DFT results

When Ag1 Ga1 O2 Sn1 (No. 2) is calculated with r2SCAN+rVV10, the theoretical band gap is 0.00 eV. We ran r2SCAN+rVV10 on Bi1 P1 Ta7 (No. 38) and found that its theoretical band gap is 0.00 eV. When Mn1 O1 (Fm-3m) is measured, the band gap is 3.7 eV. We ran HSE on Mn1 O1 (No. 15) and found that its theoretical band gap is 1.77 eV. When Ag2 Cs4 S8 Si1 W1 (No. 5) is calculated with HSE, the theoretical band gap is 2.06 eV. We ran r²SCAN on O6 Ru1 V1 Y1 (No. 2) and found that its theoretical band gap is 0.64 eV. We ran GGA-PBEsol on Mn1 Nb6 O4 (No. 123) and found that its theoretical band gap is 0.00 eV. Experimentally, Pd1 Te2 (C6, P-3m1) has a band gap of 0 eV (a metal, no gap). We ran r²SCAN on Pd1 Te2 (No. 186) and found that its theoretical band gap is 0.00 eV. We ran HSE on In1 K1 S10 Sn4 (No. 12) and found that its theoretical band gap is 2.34 eV.